Computed values

tetragonal Cu2PdZr (P4/mmm, #123); r2SCAN (remark: doubtful: it includes the strain energy of another functional's geometry); mixing enthalpy with respect to Pm-3m CuZr and Pm-3m CuPd -3.972 meV per atom